Simulation summary

[r2SCAN + Landauer transport] interstitial carbon impurity at the 31° asymmetrical (-5 -3 4)/(-3 2 1) boundary in CuAl2 (θ phase), site 3 of 95, sorted from most to least stable with an ML potential, 0.91 solute atoms nm⁻² (remark: this method missed its lab check on pure metals' clean boundaries): segregation-induced change in GB specific resistance = 0.073 fΩ m², area-normalized resistance = 1.07 fΩ m², ⟨R⟩ for electrons impinging from the (-5 -3 4) grain = 51.1 %, ⟨R⟩ for electrons impinging from the (-3 2 1) grain = 49.6 %, ballistic Landauer conductance per unit area = 0.4699 ×10¹⁵ S/m²
[r2SCAN + Landauer transport] Si substituting for Mo at the asymmetric 60° grain boundary (-9 3 4)/(-5 -1 20) in C11b MoSi2, lowest arrangement found, 3.32 antisite atoms per nm² (remark: this method missed its lab check on pure metals' clean boundaries; includes any change in the boundary's own structure; a lower structure may exist; sensitive to the cell, as the crystal has few channels): segregation-induced change in GB specific resistance = 7.3 fΩ m²